amorphous SiO2 with 4.1 OH per nm², C atom (in C7H18NSi, which has no bond to the surface; bonded to 2 H, N and C; one of 2 alike) of reacted trimethyl(pyrrolidino)silane (turned into C7H18NSi (with H from the slab, with no bond to the surface)), coverage 0.69 per nm² | HSE06 ΔSCF on r2SCAN+rVV10 geometries (remark: its lab check passed, but had no case like this; one small patch, and a learned potential made the glass; the surface is metastable, as it has a lower form; other products may be lower) | C 1s BE (vs. E_vac of the adsorbate-free surface, one-point calibration to experiment): 291.78 eV